Simulation summary

[PET-OMat-S (machine-learned potential)] Al5 Pt1 W2 [No. 123]: formation energy = -0.2 eV per atom
[PET-OMat-S (machine-learned potential)] ordered Co3Sn0.5Ge0.5C [No. 123]: formation energy = 0.0 eV per atom